Simulation summary

LDA run on Ni:HfO2 in the antipolar Pbca phase, 6.25 cation% Ni, with compensating V_O on 3.12% of O sites, stress-free, Hf30Ni2O62 SQS supercell, one configuration (remark: not checked against measurements) finished: ΔE vs. Pca2_1 = -9.4 meV per formula unit
B2GP-PLYP-D3(BJ)//ωB97X-D3(BJ) run on gaseous SiF3O, name: trifluorosiloxy radical (remark: not checked against measurements) finished: vertical IE = 13.74 eV, vertical electron affinity (VEA) = 3.69 eV, adiabatic electron affinity (EA_a) = 4.43 eV, vertical electron detachment energy of the anion = 5.21 eV
PBE0-D3(BJ)//ωB97X-D3(BJ) run on the gas-phase dissociative ionization e⁻ + HfCl3(NC4H8) → HfCl2(NC4H8)⁺ + Cl + 2 e⁻, ligand: pyrrolidino (remark: not checked against measurements) finished: thermochemical reaction threshold ΔE(0 K) = 11.92 eV
HSE06 run on cristobalite-like germanium(IV) selenide (space group #122), iron substituting for germanium (Fe(Ge)) (remark: this method missed its lab check) finished: highest stable charge q = 0.00 e, lower limit of the stable charge states = -2 e
HSE06 band edges on the r2SCAN+rVV10 line-up run on a shorted capacitor of wurtzite Al0.67Sc0.33N (0001) between Pt(111) electrodes, 8 cation planes thick, ordered alloy with zigzag chains of the rarer cation, fcc Pt strained to fit the film, abrupt single-domain model, with Si in place of all the outermost cations at its top interface, polarized away from the top interface (remark: this method missed its lab check) finished: Φ_n (P pointing away from the interface) = 2.08 eV, electron Schottky barrier height with polarization pointing toward the interface = 2.45 eV, p-type SBH (polarization away from the interface) = 2.02 eV, hole barrier Φ_h at the interface with positive bound polarization charge = 1.64 eV
ωB97M-V//ωB97X-D3(BJ) run on gas-phase electron-impact dissociative ionization Ir(CO)3 + e⁻ → CO⁺ + Ir(CO)2 + 2e⁻ (remark: not checked against measurements) finished: thermochemical reaction threshold ΔE(0 K) = 15.41 eV
RPBE run on HCl on the bare Ta-terminated θ-TaN(0001) surface, intact molecule, surface coverage 1.12 nm^-2 (remark: the same calculation in r2SCAN+rVV10 missed its lab check; the surface is metastable, as it has a lower form; at best metastable, as a reacted form is lower in r2SCAN+rVV10) finished: electronic adsorption energy ΔE_ads, exothermic negative = 0.05 eV
harmonic transition-state theory on rev-vdW-DF2 run on the reaction MoO2Cl2* + Al* → MoO2Cl* + AlCl* on Mo(111) (remark: this method missed its lab check on barriers) finished: 200 °C forward rate constant per site at unit coverages, log10(k/s⁻¹) = 7.0, 300 °C forward rate constant per site at unit coverages, log10(k/s⁻¹) = 8.0, 400 °C forward rate constant per site at unit coverages, log10(k/s⁻¹) = 8.7, log10 of the reverse rate coefficient in s⁻¹ per surface site at 300 °C, for unit coverages of the reacting species = 5.1
r2SCAN run on cubic diindium trioxide, calcium substituting for indium (Ca(In)), -1 charge state, on the 6-fold coordinated In site (In–O = 2.18 Å) (remark: such values missed their lab check, which had only other elements) finished: initial-state contribution to the In 3d XPS binding-energy shift from the pristine crystal, averaged over 6 atoms 3.4 Å from the defect centre = -0.43 eV, initial-state contribution to the In 3d XPS binding-energy shift from the pristine crystal, averaged over 3 atoms 3.8 Å from the defect centre = -0.35 eV
r2SCAN run on InGaZnO4 (amorphous, low density, 4.75 g/cm³), O atom (bonded to 2 In and 1 Zn; 3.76 Å from the defect) at an O vacancy (charge +2; the missing O was bonded to 1 In, 1 Ga and 1 Zn; nearest metals Zn at 1.7 Å, In at 2.3 Å, Ga at 2.3 Å, Ga at 3.3 Å and Zn at 3.5 Å) (remark: such values missed their lab check; a learned potential made the glass) finished: ¹⁷O NMR quadrupolar coupling parameter C_Q = 5.65 MHz, η_Q = 0.37
r2SCAN run on non-crystalline In–Ga–Zn oxide with [In]:[Ga]:[Zn] = 1:1:2, O atom (bonded to 1 In, 1 Ga and 1 Zn; 1.75 Å from the defect) at interstitial H (charge +1; as a hydroxyl; nearest metals Zn at 2.6 Å, In at 2.6 Å, In at 2.8 Å, Zn at 2.8 Å and Ga at 3.0 Å) (remark: such values missed their lab check; a learned potential made the glass) finished: ¹⁷O NMR quadrupolar coupling parameter C_Q = 3.24 MHz, η_Q = 0.89
rev-vdW-DF2 run on reaction tmm* + O* → CH2C(CH)CH2* + OH* on Ru(0001), tmm: trimethylenemethane (remark: this method missed its lab check) finished: activation energy E_a (reference: reactants adsorbed separately) = 1.88 eV
RPBE ΔSCF on r2SCAN+rVV10 geometries run on Ir(111)-(2×2) with 0.25 ML of O in fcc sites, N atom (bonded to 2 C and Ti; one of 2 alike) of intact adsorbed Ti(NMe2)4, surface coverage 0.98 nm⁻² (remark: its lab check passed, but had no case like this; partly dissociated, with a bond stretched by over 18%) finished: Fermi-referenced N 1s XPS binding energy calibrated to a single measured peak = 397.51 eV
CCSD(T)//ωB97X-D3(BJ) run on gas-phase bond fission of TaCl4I yielding TaCl4 + I (remark: not checked against measurements; includes a large, rough spin-orbit shift) finished: bond strength (BDE, 0 K) = 2.11 eV
transition-state theory on rev-vdW-DF2//r2SCAN+rVV10 run on amorphous HfO2 with 6.7 OH per nm², reaction [C4H10O3P]* + Ru(tmm)(CO)3 → [C4H10O3P]Ru(tmm)(CO)2* + CO (Ru(tmm)(CO)3 = tricarbonyl(trimethylenemethane)ruthenium) at a full inhibitor layer of butylphosphonic acid (bound by BuPO3H2 + OH* → PC4H10O3* + H2O; 3.3 per nm²), less one molecule per cell,, 1.19 nm² cell, gas at 10 Pa (remark: not checked against measurements; an unconfirmed saddle; one patch of a glass that a learned potential made; the separated products may be too high; with estimated vibrations) finished: lg(r_net / s⁻¹) per site, competing pathways excluded, T = 150 °C = -14.1, lg(r_net / s⁻¹) per site, competing pathways excluded, T = 250 °C = -11.5, lg(r_net / s⁻¹) per site, competing pathways excluded, T = 350 °C = -9.7
ωB97M-V without VV10//ωB97X-D3(BJ) run on gaseous IrOBr4, name: tetrabromooxoiridium (remark: not checked against measurements) finished: isotropic static electronic polarizability = 20.9 Å3
PBEsol ΔSCF on r2SCAN geometries run on W(110)/a-Al2O3/W(110), Al atom (bonded to 3 O at 1.76 to 2.05 Å and 2 W at 2.62 to 3.13 Å; 2.3 Å into the amorphous Al2O3 from the electrode's outer plane) in a stack (remark: atoms' shifts narrowly missed their lab check; one small model of the interface; the stack has a lower, rebuilt form; the shift's zero is unsure by a few tenths of an eV; the frozen core made Al's shifts 12% off in test molecules) finished: Al 2p binding energy shift relative to the average in amorphous Al2O3 at 3 to 5.5 Å from the metal = -1.42 eV, initial-state contribution to the Al 2p core-level shift relative to the mean line in the amorphous Al2O3 at 3 to 5.5 Å from the metal = -0.60 eV, screening contribution to the Al 2p binding energy shift relative to the average at 3–5.5 Å from the metal in amorphous Al2O3 = -0.82 eV
r2SCAN+rVV10 run on single Ta atom on freestanding 1T-SnS2 monolayer with two S vacancies at nearest sites on opposite faces, adatom binding site, substrate supercell of 46 atoms finished: HOMO level, with the atom-side vacuum level as zero = -5.62 eV, bottom empty electronic level, measured from the vacuum level on the side where the atom sits = -5.26 eV
r2SCAN+rVV10 run on RhAl(001)/PbTiO3(001)/RhAl(001) capacitor (P4mm film, Rh-terminated electrodes) under short-circuit boundary conditions, 16 cation planes thick, ending in TiO2 below and PbO above, CsCl-type RhAl strained to fit the film, abrupt single-domain model, polarized away from the top interface (remark: not checked against measurements; the electrode is strained by up to 7.8%) finished: ε_zz at the film center (relative to bulk at the same in-plane lattice) = -2.2 %
ωB97M-V//ωB97X-D3(BJ) run on the gas-phase dissociative electron attachment e⁻ + GaF2(NH2) → GaF(NH2)⁻ + F (remark: not checked against measurements) finished: thermochemical reaction threshold ΔE(0 K) = 3.27 eV
HSE06 run on Cl-substitutional Bi in freestanding ML BiOCl (remark: such values missed their lab check) finished: (2+/+) thermodynamic transition level above the valence band edge = 2.20 eV, (2+/+) thermodynamic transition level below the conduction band edge = 1.57 eV, ε(+2/+1) − E_vac = -5.98 eV, (+/0) thermodynamic transition level above the valence band edge = 2.32 eV, (+/0) thermodynamic transition level below the conduction band edge = 1.45 eV, ε(+1/0) − E_vac = -5.86 eV
HSE06 ΔSCF on r2SCAN+rVV10 geometries run on (0001)-oriented α-Al2O3 with its surface hydroxylated to 15.3 bridging OH per nm², surface O atom (bonded to H and 2 Al, and to Zr of the adsorbate; donating 2 H bonds to O; level with the adsorbate-free surface's top heavy atom; one of 3 alike) beside intact adsorbed ZrCl4, surface coverage 0.73 nm⁻² (remark: its lab check passed, but had no case like this) finished: O 1s XPS binding energy referred to the vacuum level of the surface before adsorption and calibrated to a single measured peak = 536.04 eV, binding energy offset of the oxygen 1s photoemission peak from the substrate's own peak = 1.88 eV
LC-ωPBE-D3(BJ)/SMD//B3LYP-D4 run on H2O2-driven Ge–Si bond oxidation involving H3O⁺ in aqueous medium for a cluster mimicking SiGe (Ge(SiH3)(OH)2-SiH3), 1 mol dm⁻³ preassociated etchant, 3 further water molecules treated explicitly, oxidation in more than one elementary step (remark: this method missed its lab check; the change with temperature is unreliable; ωB97M-V's barriers for Ge and SiGe are far above those from measured etch rates) finished: log10 of the Eyring rate constant per bond (s⁻¹) at 80 °C and 1 M preassociated etchant = -3.8
r2SCAN+SOC + Boltzmann transport with a constant mean free path run on ZrPdSb (space group Pnma), r2SCAN structure, axes b < a < c (remark: the same calculation in r2SCAN missed its lab check) finished: apparent carrier concentration from the magnitude of the mean Hall coefficient at 295 K = 0.814 ×10²² cm⁻³, carrier Hall mobility normalised to a mean free path of 1 nm at 295 K = 2.73 cm2/V·s
r2SCAN-D4//ωB97X-D3(BJ) run on the gas-phase dissociative ionization e⁻ + MeC≡CMe → CH3CCCH2⁺ + H + 2 e⁻, parent molecule: 2-butyne finished: thermochemical reaction threshold ΔE(0 K) = 11.44 eV
harmonic transition-state theory on RPBE//rev-vdW-DF2 run on dissociation of adsorbed SiFI3 into adsorbed SiI3 and an adsorbed F atom on Si-terminated PtSi(011) (axes b < a < c) (remark: a pose with a barely broken bond is lower; the path may rise further; only an estimate, as no saddle converged; further bonds break past the saddle; the reactant is unbound in this method, so this means little) finished: log10(k_1/s⁻¹), forward step, T = 200 °C = 9.6, log10(k_1/s⁻¹), forward step, T = 300 °C = 10.1, log10(k_1/s⁻¹), forward step, T = 400 °C = 10.5
transition-state theory on r2SCAN+rVV10 run on hydroxylated monoclinic ZrO2(-111), with 2.3 terminal OH, 2.3 bridging OH and 2.3 H2O per nm², reaction O-H* + HfCl4 → O-HfCl3* + HCl (first ligand exchange), in-plane supercell area of 1.33 nm² (remark: this method missed its lab check on barriers; a higher saddle may lie on the way; a lower path may exist; other bonds change too) finished: log10 k for the surface reaction of the adsorbed reactant (k in s⁻¹, 100 °C) = -6.9, log10 k for the surface reaction of the adsorbed reactant (k in s⁻¹, 200 °C) = -2.7, log10 k for the surface reaction of the adsorbed reactant (k in s⁻¹, 300 °C) = 0.0, log10 k for the surface reaction of the adsorbed reactant (k in s⁻¹, 400 °C) = 2.0
HSE06 on r2SCAN geometries run on GaP (space group P63mc), I3 (T2) stacking fault on (0001), repeated every 51 Å finished: computed E_g without the fault = 2.179 eV
r2SCAN+rVV10 run on α-cristobalite SiO2(101) slab terminated by 4.9 single Si–OH groups per nm² of surface, etch step (*O)3SiH + HF(g) + H2O(g) → (*O)2SiHF + *OH + H2O(g) (HF breaking the Si-O back bond, with H2O as the proton's relay), simulation cell of 1.63 nm² (remark: not checked against measurements; a better way to the gas may need less) finished: E_des of the gaseous product = 0.52 eV
RPBE run on Cu(100) with 25% of its top-layer atoms replaced by Ga (remark: the added element's arrangement is assumed) finished: vacuum work function = 4.3 eV
LAK on r2SCAN geometries run on 4H-SiC (P63mc) doped with 7.6×10²⁰ cm⁻³ Sn (1.56% of the C sublattice), dopants: neutral and periodic, site: hexagonal, neighbors: 4 Si, lattice: undoped r2SCAN, site symmetry: 3m, SOC: off (remark: not checked against measurements; another form is close in energy, and other methods may prefer it) finished: ΔE of the lowest split CBM level (doped minus undoped) = -0.249 eV, CB-edge spectral weight in the lowest split level = 27 %, ΔE_C on doping, 2nd-lowest sublevel of the split edge = 0.026 eV, unfolded spectral weight of the second-lowest component of the split conduction band minimum = 69 %
r2SCAN+rVV10 run on polar Pca2₁ Hf0.5Zr0.5O2 containing Ga on 6.25% of cation sites together with compensating O-site vacancies on 1.56% of O sites, (001) film, +1% biaxial strain, Hf15Zr15Ga2O63 SQS cell, homogeneous polarization switching with polar and spacer layers interchanged (remark: not checked against measurements) finished: polarization switching barrier = 26.3 meV per formula unit, E_reversed − E_initial (dopants fixed in place) = 17.3 meV per formula unit, spontaneous polarisation along c, taken as half the switched charge = 41.6 μC/cm²